According to r²SCAN+rVV10, a C atom (bonded to 3 F and C; one of 2 alike) of intact adsorbed hexafluoroacetylacetone (enol) on bare GaN(10-10) (coverage 1.01 per nm²) (remark: at best metastable, as a reacted form is lower) has a shortest bond length C-F of 1.33 Å, a longest bond length C-F of 1.35 Å, a bond length C-C of 1.55 Å and a height above the adsorbate-free surface's top heavy atom of 3.2 Å.
According to r²SCAN+rVV10, a C atom (in C2F3O2; bonded to 3 F and C) of the adsorbed product of the step OH* + CF3COOH → O2CCF3* + H2O on hydroxylated rutile-phase SnO2(110) with 4.7 on-top OH and 4.7 bridging OH per square nanometre (adsorbate coverage of 0.78 per nm²) (remark: the product may have lower forms) has a shortest bond length C-F of 1.33 Å, a longest bond length C-F of 1.35 Å, a bond length C-C of 1.55 Å and a height above the adsorbate-free surface's top heavy atom of 2.2 Å.